Calculated properties

Crystal  Method  Terrace migration energy E_m [eV]  Downward interlayer diffusion barrier [eV]  log10 of the number of islands per cm²  Seed-layer fraction not covered at 1 monolayers [%]  Fraction of atoms exchanged into the seed layer [%]
Cu on Rh(100), at 450 K and 0.2 ML/s  VASP (PBE)  0.561  0.402  11.90  8.76  0.0